First-principles data

When Sn$_3$S$_{13}$ [P1] is calculated with a learned potential, on a structure that the potential relaxed and DFT didn't, the MLIP-relaxed volume (no DFT relaxation) is 24.36 Å³ per atom, the formation energy from a machine-learning potential on its own relaxed structure without DFT relaxation is -0.261 eV/atom and the MLP-predicted formation energy with respect to competing phases for a structure relaxed by the MLP only, without DFT is 32 meV atom⁻¹. We ran HSE06 on CsSbP$_2$S$_6$ [P2$_1$] and found that its calculated minimum direct band gap is 3.12 eV.